At the optB88-vdW//rev-vdW-DF2 level, the conversion of the ethyl ligand to ethylidene, Ru(C2H5)Cp(CO)2* → Ru(CH3CH)Cp(CO)2* + H*, on Ru(0001) bearing 5.0 C2H5 per nm² (1.59 nm² cell) (remark: the same calculation in rev-vdW-DF2 missed its lab check on clean surfaces' barriers; the layer rearranges into a higher form than its reference, and a lower one may exist; the search may have missed a lower arrangement of the layer; any barrier to entering the layer is left out) shows a transition-state energy referenced to the vapour-phase reactant of -0.67 eV. According to rev-vdW-DF2, the reaction SiH(CH3)3* → SiH(CH3)2* + CH3* on Mo(110) precovered with 5.3 Br per nm² (1.12 nm² cell) (remark: this method missed its lab check on clean surfaces' barriers; the layer rearranges into a higher form than its reference, and a lower one may exist; any barrier to entering the layer is left out; only an estimate, as no saddle converged) has a transition-state energy referenced to the vapour-phase reactant of 0.20 eV. According to optB88-vdW//rev-vdW-DF2, HCHO* dissociation to CH2* and O* on Rh(111) with 1.9 preadsorbed methylcyclopentadienyl groups per nm² (1.57 nm² cell) (remark: the same calculation in rev-vdW-DF2 missed its lab check on clean surfaces' barriers; any barrier to entering the layer is left out) has a transition-state energy referenced to the vapour-phase reactant of -0.08 eV. At the r2SCAN+rVV10//rev-vdW-DF2 level, Ir(CH2CHCH2)(CO)3* → Ir(CH2CCH2)(CO)3* + H* on Ir(111) precovered with 3.1 CH2CHCH2/nm² (1.61 nm² cell) (remark: the same calculation in rev-vdW-DF2 missed its lab check on clean surfaces' barriers; the barrier may be far too high, as the path may not begin at the reactant's lowest pose) shows a transition-state energy referenced to the vapour-phase reactant of -3.38 eV and an E_TS(covered) − E_TS(clean), both relative to the gas phase of 0.78 eV.